First-principles data

## HfTiSe4 (P-3m1), Bi substituting for Se (next to 3 Ti), 1 in 16
LDA results
remark: doubtful: the average over energy may be far from the value at the Fermi level itself, and can even change the other way
density of states within about 0.4 eV of the Fermi energy: 0.367 states/eV per atom

## PbSn4SeTe4 (I4mm), (110) surface, 9.6 Å film
GGA-PBE results
average nearest-neighbour interatomic distance: 2.981 Å
separation of the film's two opposite outermost atomic planes: 6.498 Å
separation of the closest pair of atoms: 2.747 Å

## rutile germanium(IV) oxide (P4_2/mnm, No. 136), biaxially strained by -2% in the (001) plane
HSE06 results
calculated max. energy gap near E_F: 3.281 eV
calculated energy separation between the highest filled and lowest empty states: 3.281 eV
experimental value: unstrained GeO2 (rutile, P42/mnm): band gap 4.68 eV

## Ni2InSb (Pmn21), (100) surface, 3.8 Å film
PET-OMat-S (machine-learned potential) results
specific surface energy: 0.78 J/m^2

## LiNbO3-type lithium metatantalate, (11-20) surface, 7.7 Å thick film
vdW-DF-C09 results
ionization energy: 7.03 eV

## barium hydride chloride (BaHCl), (100) slab, ~9 Å thick
GGA-PBEsol results
calculated E_gap: 3.51 eV

## ordered CuIn0.5Ga0.5O2 (P-6m2, No. 187)
GGA-PBE results
lattice parameter a: 3.187 Å
c-axis length: 23.29 Å

## ordered Cd0.4Zn0.6S0.6Se0.4 (R3m, No. 160)
LDA results
remark: doubtful: it includes the strain energy of another functional's geometry
ΔH_f: -0.72 eV per atom